First-principles data

We ran a calculation of effective masses (r²SCAN on HSE06's structure, without spin-orbit coupling) on SnGe₂O₆ (space group P312) and found that its hole effective mass in the lightest direction is 0.51 mₑ, its mh* along the heaviest direction is 7.98 mₑ, its VB1–VB2 splitting at the VBM is 0.80 eV, its min[E_CB2(k) − E_CB1(k)] for k near the CBM (r2SCAN) is 5.00 eV and its smallest energy separation to the next band among states near the valence band maximum is 0.43 eV.
We ran DFT (r2SCAN) on MoNbB₃ (space group Cmcm) and found that its formation energy per atom is -0.67 eV/atom.